DFT results

Task: estimate the transition-state theory on ωB97M-V//r²SCAN+rVV10 result for the reaction [C4H9S]* + Hf(OtBu)4 → OtBu* + [C4H9S]Hf(OtBu)3 (Hf(OtBu)4 = tetrakis(tert-butoxo)hafnium) at a full inhibitor layer of butanethiol (bound by BuSH + OH* → C4H9S* + H2O; 3.3 per nm²) on amorphous HfO2 surface with an OH density of 6.7 nm⁻² (in-plane cell area 1.19 nm², pressure of the gas 10 Pa) (remark: not checked against measurements; crowded by its periodic images; from a constrained structure, not a true saddle; one patch of a glass that a learned potential made; with estimated vibrations).
Answer: log k (base 10, k in s⁻¹) for the surface reaction from the adsorbed state at 250 °C -6.0

Task: estimate the transition-state theory on optB88-vdW//r²SCAN+rVV10 result for the reaction Hf(NMe2)4 → Hf(NMe2)3* + NMe2* (Hf(NMe2)4 = tetrakis(dimethylamido)hafnium) at a full inhibitor layer of pivalic acid (bound by tBuCOOH → C5H9O2* + ½ H2; 3.4 per nm²) on clean Cu(111) (in-plane cell area 1.48 nm², pressure of the gas 10 Pa) (remark: not checked against measurements; a higher saddle may lie on the way; an unconfirmed saddle; the inhibitors move aside, over an unknown barrier; with estimated vibrations).
Answer: log k (base 10, k in s⁻¹) for the surface reaction from the adsorbed state at 250 °C -16.3

Task: estimate the transition-state theory on rev-vdW-DF2//r²SCAN+rVV10 result for the reaction O-H* + RuO4 → O-RuO3(OH)* on methyl-terminated amorphous SiO2 with residual OH (2.8 Si-CH3 and 1.4 OH per nm²), a model of SiOCH (in-plane cell area 1.45 nm², pressure of the gas 10 Pa) (remark: this method missed its lab check on sticking probabilities; a lower, reacted state exists; one patch of a glass that a learned potential made; the slab may have a lower form; with estimated vibrations).
Answer: log k (base 10, k in s⁻¹) for the surface reaction from the adsorbed state at 250 °C 0.0

Q: What does transition-state theory on rev-vdW-DF2//r²SCAN+rVV10 give for the reaction Mo(NtBu)2(NMe2)2 → Mo(NtBu)(NMe2)2* + NtBu* (Mo(NtBu)2(NMe2)2 = bis(tert-butylimido)bis(dimethylamido)molybdenum) on bare W(110) (1.48 nm² cell, gas at 10 Pa) (remark: this method missed its lab check on sticking probabilities; other bonds change too; the saddle covers only part of the step; with estimated vibrations)?
A: The log k (base 10, k in s⁻¹) for the surface reaction from the adsorbed state at 250 °C is 10.3.

Q: What does transition-state theory on optB88-vdW//r²SCAN+rVV10 give for the reaction [C5H4N]* + Ru(tmm)(CO)3 → [C5H4N]Ru(tmm)(CO)2* + CO (Ru(tmm)(CO)3 = tricarbonyl(trimethylenemethane)ruthenium) at a full inhibitor layer of pyridine (bound by pyridine → C5H4N* + ½ H2; 4.5 per nm²) on TiN (100), bare (in-plane cell area 1.78 nm², pressure of the gas 10 Pa) (remark: not checked against measurements; from a constrained structure, not a true saddle; its electronic state is in doubt; with estimated vibrations)?
A: The log k (base 10, k in s⁻¹) for the surface reaction from the adsorbed state at 250 °C is -53.8.

Task: estimate the transition-state theory on rev-vdW-DF2//r²SCAN+rVV10 result for the reaction Ru(PhEt)(Et-chd·H)* + H2 → RuH(PhEt)(Et-chd·H)* + H* (with that H on an atom that held the fragment) on amorphous Al2O3 slab with a coverage of 7.2 OH nm⁻², holding the O-Ru(PhEt)(Et-chd·H)* complex from addition of Ru(PhEt)(Et-chd) to O-H* (in-plane cell area 1.11 nm², pressure of the gas 10 Pa) (remark: not checked against measurements; a lower path may exist; one patch of a glass that a learned potential made; the adsorbed and transition states count from slightly different forms of the surface; the reference surface relaxed to a lower form; the slab has a lower form; the surface rearranged as it relaxed; with estimated vibrations).
Answer: log k (base 10, k in s⁻¹) for the surface reaction from the adsorbed state at 250 °C 3.2

Task: estimate the transition-state theory on optB88-vdW//r²SCAN+rVV10 result for the reaction HfCp(NMe2)3 → Hf(C5H5)(NMe2)2* + NMe2* (HfCp(NMe2)3 = (cyclopentadienyl)tris(dimethylamido)hafnium) at a full inhibitor layer of thiophene (bound by thiophene → C4H4S*; 2.5 per nm²) on clean Ru(0001) (in-plane cell area 1.57 nm², pressure of the gas 10 Pa) (remark: not checked against measurements; with estimated vibrations).
Answer: log k (base 10, k in s⁻¹) for the surface reaction from the adsorbed state at 250 °C -13.6

Q: What does transition-state theory on optB88-vdW//r²SCAN+rVV10 give for the reaction O-H* + Ru(cymene)(chd) → O-Ru(chd)(cymene·H)* (Ru(cymene)(chd) = (1,3-cyclohexadiene)(p-cymene)ruthenium) on Cu2O(100) with 5.6 bridging OH per nm² (a model of copper's native oxide) (1.43 nm² cell, gas at 10 Pa) (remark: r2SCAN+rVV10 missed its lab check on sticking probabilities; a lower path may exist; crowded by its periodic images; with estimated vibrations)?
A: The log k (base 10, k in s⁻¹) for the surface reaction from the adsorbed state at 250 °C is -5.7.

Task: estimate the transition-state theory on optB88-vdW//r²SCAN+rVV10 result for the reaction SiMe2(NMe2)2 → SiMe2(NMe2)* + NMe2* (SiMe2(NMe2)2 = bis(dimethylamino)dimethylsilane) on amorphous WO3 with an OH density of 4.1 nm⁻², as a model of native W oxide (in-plane cell area 1.46 nm², pressure of the gas 10 Pa) (remark: r2SCAN+rVV10 missed its lab check on sticking probabilities; one patch of a glass that a learned potential made; with estimated vibrations).
Answer: log k (base 10, k in s⁻¹) for the surface reaction from the adsorbed state at 250 °C 6.8

Task: estimate the transition-state theory on optB88-vdW//r²SCAN+rVV10 result for the reaction N-H* + Mo(C6H6)2 → N-Mo(C6H6)(C6H6·H)* on AlN(0001) surface terminated by NH2 on three quarters of the top Al and by NH3 on the remaining quarter (in-plane cell area 1.00 nm², pressure of the gas 10 Pa) (remark: r2SCAN+rVV10 missed its lab check on sticking probabilities; a lower path may exist; an upper limit; the polar slab has an unscreened field; with estimated vibrations).
Answer: log k (base 10, k in s⁻¹) for the surface reaction from the adsorbed state at 250 °C -20.3

Task: estimate the transition-state theory on optB88-vdW//r²SCAN+rVV10 result for the reaction [C2F3O2]* + Ru(EtCp)2 → EtCp* + [C2F3O2]Ru(EtCp) (Ru(EtCp)2 = bis(ethylcyclopentadienyl)ruthenium) at a full inhibitor layer of CF3COOH (bound by CF3COOH + NH2* → C2O2F3* + NH3; 3.4 per nm²) on amorphous Si3N4 with 4.3 NH2 and 4.3 NH per nm² (1.16 nm² cell, gas at 10 Pa) (remark: not checked against measurements; a structure isn't fully relaxed; from a constrained structure, not a true saddle; its edge-sharing tetrahedra may be unusually reactive; one patch of a glass that a learned potential made; other bonds change too; the slab has a lower form; with estimated vibrations).
Answer: log k (base 10, k in s⁻¹) for the surface reaction from the adsorbed state at 250 °C -40.7

Q: What does transition-state theory on rev-vdW-DF2//r²SCAN+rVV10 give for the reaction Zr(NMe2)4 → Zr(NMe2)3* + NMe2* (Zr(NMe2)4 = tetrakis(dimethylamido)zirconium) at a full inhibitor layer of acetic acid (bound by AcOH + OH* → C2H3O2* + H2O; 4.5 per nm²), less one molecule per cell, on m-ZrO2(-111) hydroxylated with 4.5 bridging OH nm⁻² (in-plane cell area 1.33 nm², pressure of the gas 10 Pa) (remark: not checked against measurements; from a constrained structure, not a true saddle; with estimated vibrations)?
A: The log k (base 10, k in s⁻¹) for the surface reaction from the adsorbed state at 250 °C is -1.7.

Task: estimate the transition-state theory on optB88-vdW//r²SCAN+rVV10 result for the reaction Hacac → acac* + H* (by O-H scission; Hacac = acetylacetone (enol)) on disordered RuO2 layer on Ru(0001), with 3.8 OH per nm² (a model of ruthenium's native oxide) (1.57 nm² cell, gas at 10 Pa) (remark: r2SCAN+rVV10 missed its lab check on sticking probabilities; a lower path may exist; its electronic state is in doubt; one patch of a glass that a learned potential made).
Answer: log k (base 10, k in s⁻¹) for the surface reaction from the adsorbed state at 250 °C 9.2

Q: What does transition-state theory on rev-vdW-DF2//r²SCAN+rVV10 give for the reaction aniline → C6H6N* + H* (by C-H scission) on NiSi(010) (bare, space group Pnma, shortest axis b) (in-plane cell area 1.13 nm², pressure of the gas 10 Pa) (remark: this method missed its lab check on sticking probabilities; the slab has a lower form; with estimated vibrations)?
A: The log k (base 10, k in s⁻¹) for the surface reaction from the adsorbed state at 250 °C is 2.5.